formula & system & theory & Ir-N distance (bond that the reaction breaks) [Å] & Ir-N Mayer bond order (bond that the reaction breaks) & H-Cl distance (bond that the reaction breaks) [Å] & H-Cl Mayer bond order (bond that the reaction breaks) & Ir-Cl distance (bond that the reaction forms) [Å] & Ir-Cl Mayer bond order (bond that the reaction forms) \\
\hline
product complex of the gas-phase protolysis Ir(Me-amd)(CO)2 + HCl → IrCl(CO)2 + HMe-amd & singlet; HMe-amd: N,N'-dimethylacetamidine, Me-amd: N,N'-dimethylacetamidinate & ωB97X-D3(BJ) & 2.10 & 0.47 & 3.07 & 0.00 & 2.34 & 0.74 \\